Calculated properties

| Crystal | Space group | Case | Functional | Result |
|---|---|---|---|---|
| (100)-oriented intermetallic MgPt5Al2 surface | I4/mmm, no. 139 | slab thickness = 10.0 Å | HSE06 hybrid DFT | density of states within about 0.2 eV of the Fermi level 0.309 states/eV per atom |
| U2Cs2O6BrCl | Pm, no. 6 | - | HISS | calculated band gap 4.57 eV |
| sulphotsumoite (Bi3Te2S) | - | Pt_Bi (next to 3 S), on 1 of 18 sublattice sites | r2SCAN+rVV10 | lattice constant a 4.291 Å; lattice constant c 23.52 Å; mean distance from the doped site to its 3 nearest neighbours 2.452 Å; change in volume per atom -2.638 % |
| lutetium disilicate (Lu2Si2O7) | C2/m, no. 12 | Au_Si, on 1 of 6 sublattice sites | GGA-PBEsol | net spin moment of the cell 1 μB; largest spin moment on one atom 0.388 μB |
| (101)-oriented intermetallic Y5NiAu4 surface | P4/mmm, no. 123 | slab thickness = 6.9 Å | GGA-PBEsol | surface energy 1.27 J/m² |
| Y8C3NS4 | R-3m, no. 166 | neutral V_S (site 2 of 2), 32-atom supercell, referenced to the pure elements | MACE-MPA-0 (machine-learned potential) | defect formation energy 4.19 eV |
| MgRuGa2 | P21/c | (010) surface, 7.4 Å film | GGA-PBEsol | density of states within about 0.2 eV of the Fermi level 0.506 states/eV per atom |
| (001)-oriented intermetallic AuCu3In surface | Imma, no. 74 | slab thickness = 12.7 Å | r2SCAN meta-GGA | density of states within about 0.2 eV of the Fermi level 0.276 states/eV per atom |